formula & symmetry & system & theory & remark & result \\
\hline
gaseous bis(ethylcyclopentadienyl)magnesium (Mg(EtCp)2) & - & C atom (bonded to 2 H and 2 C; one of 2 alike), molecule in vacuo & r2SCAN ΔSCF on r2SCAN+rVV10 geometries & its lab check passed, but lacked some of these elements & core-level C 1s binding energy (from the vacuum level, calibrated to one measured line) 290.53 eV; core-level C 1s binding-energy shift (relative to C bonded to 4 H in gaseous CH4) -0.31 eV; initial-state part of the C 1s shift (relative to C bonded to 4 H in gaseous CH4) 0.69 eV; final-state (screening) part of the C 1s shift (relative to C bonded to 4 H in gaseous CH4) -1.00 eV \\
gas-phase dissociation HfF4(NHMe2) → HfF3(NHMe2) + F & - & - & B2GP-PLYP-D3(BJ)//ωB97X-D3(BJ) & not checked against measurements & bond dissociation energy at 0 K 7.05 eV \\
isolated slab with 5 metal-atom layers built from bulk P42/nmc Hf$_{0.5}$Zr$_{0.5}$O$_2$ in the (101) orientation & - & indexed on a 3.6 × 3.6 × 5.2 Å cell, Hf and Zr in alternate planes, with 1 × (3 O replaced by 2 N) on each face per 45 Å² cell & LDA on r2SCAN+rVV10 geometries & not checked against measurements & energy of the crystal that it was cut from relative to the bulk monoclinic (P21/c) phase 84.7 meV per cation \\
a-In–Ga–Zn–O with cation ratio In:Ga:Zn = 2:2:1 & - & Ga atom (bonded to 5 O; 3.17 Å from the defect) at interstitial H (charge -1; as a hydroxyl; nearest metals Zn at 2.4 Å, Ga at 2.5 Å, In at 2.5 Å, In at 3.0 Å and Ga at 3.2 Å) & r2SCAN & not checked against measurements; a learned potential made the glass; it may ionize in a larger cell; metals trap two of the electrons, and in HSE06 such forms are almost never as stable as charge +1; without the cell's charged background, about 0.2 eV higher per unit of positive charge; with the core hole its sign may differ & initial-state Ga 1s binding-energy shift (relative to its element's mean in the defect-free film) -0.21 eV; initial-state Ga 1s binding-energy shift (relative to the same atom without the defect) -0.23 eV \\
m-HfO$_2$ & - & nearest-neighbor V$_\text{O}$–C$_\text{O}$ pair, charge -1, spin 1/2, on the O site with 4 Hf at a mean 2.20 Å and the O site with 3 Hf at a mean 2.08 Å, about C1 symmetry, nucleus: Hf with 5 O at 2.06 to 2.30 Å and 1 C at 2.09 Å, 3.43 Å from the atom with the most spin & PBEsol on HSE06 geometries & - & net spin on the atom (in its Voronoi cell) 0.146 electrons \\
Ir(CH$_2$CHCH$_2$)$_3$* dissociation to Ir(CH$_2$CHCH$_2$)$_2$(CH$_2$CHCH)* + H* at the (111) surface of iridium & - & - & harmonic transition-state theory on optB88-vdW//rev-vdW-DF2 & the same calculation in rev-vdW-DF2 missed its lab check on barriers; the barrier may be too low, as DFT didn't follow the whole path; no saddle, as the path falls straight to the products & log10 of the forward rate constant in s⁻¹ (200 °C) 9.0; log10 of the forward rate constant in s⁻¹ (300 °C) 9.5; log10 of the forward rate constant in s⁻¹ (400 °C) 9.9; log10 of the backward rate constant in s⁻¹ (300 °C, per site at unit coverages) -12.2; log10 of the reaction probability per collision from the gas (300 °C) 0.0 \\
Σ51 (117)[1-10] symmetric tilt grain boundary in rock-salt TiN & - & - & RPBE & not checked against measurements & work of separation 1.09 J/m² \\
self-trapped holes (a peroxide at charge +2) in amorphous InGaZnO4 of low density (5.24 g/cm³) & - & on atoms within a few Å of an O site at the top of the valence band, originally bonded to Ga at 1.88 Å, Zn at 1.90 Å, In at 2.06 Å, Fermi level at the conduction band minimum, against the perfect film & HSE06 (relaxed in HSE06) & a learned potential made the glass; not checked against measurements, and a related check on crystals missed; one site in one model & formation energy (charge +2) 3.28 eV; formation energy (charge +1) 1.79 eV \\
theta-TaN & P$\bar{6}$m2 & In$_\text{Ta}$ & RPBE & not checked against measurements & relaxation volume 5.1 Å³; slope of the formation energy with tensile biaxial strain in the (001) plane -133 meV/%; slope of the formation energy with tensile strain under uniaxial stress along [100] -47 meV/% \\
the reaction CoCl* → Co* + Cl* on Al/Co-terminated CoAl(110) & - & - & rev-vdW-DF2 & this method puts whole depositions too far uphill; the program warned about an electronic state & reaction energy (each species adsorbed separately) -0.03 eV \\
Rh(acac)(CO) + H$_2$O → RhH(acac)(OH)(CO) (gas-phase oxidative addition) & - & acac: acetylacetonate & ωB97M-V//ωB97X-D3(BJ) & this method missed its lab check on activation energies & activation enthalpy at 298 K (from separated reactants, singlet path) 15.4 kJ/mol \\
beta-Si$_3$N$_4$ & P6$_3$/m & nearest-neighbor Si$_\text{N}$–Ge$_\text{Si}$ pair, charge +3, Cs symmetry, local vibrational mode: the 2nd highest of 4, mostly of atoms other than the defect's Si, in a phonon gap & RPBE at r2SCAN's lattice & its lab check passed, but had no case like this & harmonic wavenumber 802 cm-1 \\
Mo(110) (clean surface) & - & reaction thiophene → C4H4S* (with its ring open), in-plane cell area 1.12 nm², pressure of the gas 10 Pa & transition-state theory on r2SCAN+rVV10 & this method missed its lab check on sticking probabilities; the saddle may be that of another motion & log10 of the net rate per site in s⁻¹, ignoring competing reactions (150 °C) 4.4; log10 of the net rate per site in s⁻¹, ignoring competing reactions (250 °C) 4.4; log10 of the net rate per site in s⁻¹, ignoring competing reactions (350 °C) 4.4; log10 of the net rate per site in s⁻¹, ignoring competing reactions (450 °C) 4.3 \\
monoclinic (P21/c) HfO2 with Ga on 12.5% of the cation sites and Nb on 12.5% of the cation sites & - & stress-free, one quasi-random Hf24Ga4Nb4O64 cell & r2SCAN & not checked against measurements & shortest edge of the pseudocubic cell 5.070 Å; middle edge of the pseudocubic cell 5.093 Å; longest edge of the pseudocubic cell 5.310 Å \\
gas-phase dissociation GaH2(OEt) → GaH2 + OEt & - & - & ωB97M-V//ωB97X-D3(BJ) & not checked against measurements; a structure keeps a stray imaginary mode & bond dissociation energy at 0 K 3.93 eV \\
3C-SiC & F$\bar{4}$3m & H$_\text{i}$, 3C polytype, charge 0, spin 1/2, about Cs symmetry, nucleus: C with 4 Si at 1.89 Å, 6.11 Å from the atom with the most spin, mean of 3 alike & r2SCAN on HSE06 geometries & this charge is never the stable one; the cell is far too small for this state; in a test radical the isotropic part was over 25% off the all-electron value & isotropic ¹³C hyperfine coupling a 11.5 MHz; axial ¹³C hyperfine coupling b (A∥ = a + 2b) 0.02 MHz \\